{"compound": "PtPdSe4", "space_group": "P21/c", "method": "rev-vdW-DF2", "remark": "doubtful", "unit-cell parameter b [Å]": 7.784}
{"compound": "beryllium dichloride", "space_group": "C2/c", "method": "r2SCAN+D3(BJ)", "remark": "doubtful", "unit-cell parameter b [Å]": 9.704, "c [Å]": 5.157}
{"compound": "ordered In0.5Ga0.5S", "space_group": "Pmn2_1", "method": "DFT-PBEsol", "remark": "doubtful", "unit-cell parameter b [Å]": 4.445, "min. internuclear distance [Å]": 2.309}
{"compound": "ordered IrGe0.25Si0.75", "space_group": "Pmc2_1", "method": "DFT-PBEsol", "unit-cell parameter b [Å]": 12.51, "c [Å]": 5.544}
{"compound": "Sc2GeSiO7", "space_group": "Cm", "system": "N_O center (site 3 of 5), doped with 14.3% nitrogen", "method": "DFT (r2SCAN)", "unit-cell parameter b [Å]": 8.694, "c [Å]": 4.875, "avg. dopant–NN distance (2 neighbors) [Å]": 1.728, "relative change in volume per atom [%]": 2.219}
{"compound": "silicon(IV) oxide", "space_group": "P1", "system": "Ge_Si center (site 1 of 4), 1 of 8 replaced", "method": "DFT-PBEsol", "unit-cell parameter b [Å]": 7.165}
{"compound": "Cs2Hg3S4", "space_group": "Ibam", "system": "Ba_Cs center, doped with 12.5% barium", "method": "DFT-PBEsol", "remark": "doubtful", "unit-cell parameter b [Å]": 11.53}
{"compound": "ordered K0.5Li0.5NbO3", "space_group": "P1", "system": "Ti_Nb center (3-fold site), 1 of 6 replaced", "method": "DFT-PBE", "unit-cell parameter b [Å]": 5.340, "avg. dopant–NN distance (3 neighbors) [Å]": 1.863, "relative change in volume per atom [%]": -0.711}